When Li2SrSnS4 in I-42m (+1.2% uniaxial strain along [100]) is calculated with PBE, the harmonic average of the effective mass of holes over crystal directions is 0.873 m_0, the energy relative to the unstrained structure is 0.580 meV per atom and the σ (uniaxial, tension positive) is 0.694 GPa.
When trigonal Lu2O9Sc3Y in P3m1, #156 (biaxially strained by -1.5% in the (0001) plane) is calculated with r2SCAN, the harmonic average of the effective mass of holes over crystal directions is 0.986 m_0, the energy relative to the unstrained structure is 5.752 meV per atom and the average of the two in-plane principal stresses (tension taken as positive) is -4.926 GPa.
We ran r2SCAN+rVV10 on tetragonal Cd2MgO6Pb3 in P4mm, #99 (at a pressure of 3 GPa) and found that its harmonic average of the effective mass of holes over crystal directions is 1.109 m_0.
When rhombohedral B6Sb in R-3m, #166 is calculated with revPBE, the harmonic average of the effective mass of holes over crystal directions is 0.524 m_0.
We ran PBEsol on rhombohedral BMg2O6V in R3, #146 (uniaxial strain ε = -4.5% along [11-20]) (remark: doubtful) and found that its harmonic average of the effective mass of holes over crystal directions is 2.025 m_0.
When monoclinic Cd3Se4Zn in Cm, #8 (biaxially strained by -2% in the (010) plane) is calculated with GLLB-SC, the harmonic average of the effective mass of holes over crystal directions is 0.313 m_0.
We ran r2SCAN on trigonal Al2LaLuO6 in P-3m1, #164 and found that its harmonic average of the effective mass of holes over crystal directions is 2.008 m_0.
We ran PBE on monoclinic GeIn2O7Si in Cm, #8 (biaxially strained by +2.4% in the (001) plane) (remark: doubtful) and found that its harmonic average of the effective mass of holes over crystal directions is 8.751 m_0.
When orthorhombic CO8SiSn2 in Cmmm, #65 is calculated with PBE (remark: doubtful: the gap is so narrow that the bands may be inverted), the harmonic average of the effective mass of holes over crystal directions is 1.627 m_0.
We ran r2SCAN on maricite-type MnNaO4P (biaxially strained by -0.5% in the (100) plane) (remark: not the ground state; doubtful) and found that its harmonic average of the effective mass of holes over crystal directions is 5.399 m_0.
We ran PBEsol on hexagonal InGaO3 in P63/mmc (-1% biaxial strain in the (0001) plane) (remark: doubtful) and found that its harmonic average of the effective mass of holes over crystal directions is 1.686 m_0.
We ran rev-vdW-DF2 on W4S3Se5 in P3m1 (-1% biaxial strain in the (0001) plane) and found that its harmonic average of the effective mass of holes over crystal directions is 0.958 m_0, its energy relative to the unstrained structure is 3.240 meV per atom and its average of the two in-plane principal stresses (tension taken as positive) is -2.589 GPa.
When AlTaO4 in Cmc21 is calculated with PBEsol (remark: doubtful), the harmonic average of the effective mass of holes over crystal directions is 1.221 m_0.
We ran r2SCAN on orthorhombic Ag2F5Li3 in Immm, #71 (+1.6% equibiaxial strain in (001), other strain components zero) and found that its harmonic average of the effective mass of holes over crystal directions is 2.535 m_0.
We ran PBE on trigonal Al3AsP2 in P3m1, #156 and found that its harmonic average of the effective mass of holes over crystal directions is 0.309 m_0, its modulus of rigidity (Hill average) is 44.57 GPa, its polycrystalline Young's modulus (Hill) is 112.2 GPa, its stiffness matrix element C11 is 144.9 GPa and its stiffness matrix element C12 is 47.86 GPa.
When rhombohedral AlN2Sc in R-3m, #166 is calculated with r2SCAN, the harmonic average of the effective mass of holes over crystal directions is 0.489 m_0.
We ran AM05 on monoclinic H4KN2Rb in Pm, #6 (remark: doubtful) and found that its harmonic average of the effective mass of holes over crystal directions is 1.478 m_0.
We ran PBEsol on monoclinic CdMg2O6Zn3 in Cm, #8 (biaxially strained by -0.5% in the (001) plane) (remark: doubtful) and found that its harmonic average of the effective mass of holes over crystal directions is 0.606 m_0.
We ran PBE on rhombohedral Ge3O12Pb3W in R3, #146 (biaxially strained by +2% in the (0001) plane) (remark: doubtful) and found that its harmonic average of the effective mass of holes over crystal directions is 3.663 m_0.
We ran mBJ on orthorhombic Ag2O4S (biaxially strained by -1% in the (100) plane) (remark: doubtful) and found that its harmonic average of the effective mass of holes over crystal directions is 1.937 m_0.
When Li2TaNbO6 in C2 (+1.5% uniaxial strain along [010], other dimensions held) is calculated with PBE, the harmonic average of the effective mass of holes over crystal directions is 1.583 m_0, the energy relative to the unstrained structure is 1.471 meV per atom and the σ (uniaxial, tension positive) is 2.950 GPa.
We ran PBEsol on monoclinic InO3Sc in Cm, #8 and found that its harmonic average of the effective mass of holes over crystal directions is 3.008 m_0.
When Cd4HgTe5 in Imm2 (+0.5% uniaxial strain along [100]) is calculated with LDA, the harmonic average of the effective mass of holes over crystal directions is 0.088 m_0, the energy relative to the unstrained structure is 0.105 meV per atom and the σ (uniaxial, tension positive) is 0.200 GPa.
When rhombohedral Hf2O10Zr3 in R-3m, #166 (biaxially strained by +3% in the (11-20) plane) is calculated with mBJ, the harmonic average of the effective mass of holes over crystal directions is 0.797 m_0.